Simulation summary

Formula; Theory; Sc-Br separation at the saddle point for the dissociating bond [Å]; Magnitude of the imaginary frequency at the transition state in the rigid-slab approximation [cm-1]; q_ads(TS), net Bader charge [e]; ΔE_ZPE‡ for the forward reaction [eV]
decomposition of ScBr3* to ScBr2* and Br* on the Sc/Si-terminated (010) surface of ScSi indexed with c < a < b; rev-vdW-DF2; 3.67; 67; -0.96; -0.01